First-principles data

## •Ge≡Ge3 defect near the SiO₂/Ge(001) interface, at a depth of 0.7 Å in the Ge from interface 1
HSE06 results
remark: one site in one model; one charge is only metastable; this method failed its lab check on Si and SiC
vertical (Franck–Condon) transition level from charge state +1 to 0, above EV of Ge: -0.07 eV
Franck-Condon shift in the final state of the +1 → 0 charge transition: 0.36 eV
total mass-weighted displacement, +1/0: 4.5 amu^½ Å